Calculated properties

r2SCAN on HSE06 geometries predicts that a Cr_Si center in diamond cubic silicon (charge -1, spin 3/2, about C3v symmetry, nucleus: Si with 4 Si at 2.36 Å, 3.84 Å from the atom with the most spin, mean of 6 alike) has a net spin on the atom (in its Voronoi cell) of -0.002 electrons.
optB88-vdW//rev-vdW-DF2 gives the reaction CH2NH2* → CH2NH* + H* on Si-terminated tetragonal MoSi2(112) (remark: not checked against measurements) a reaction energy (each species adsorbed separately) of -0.29 eV.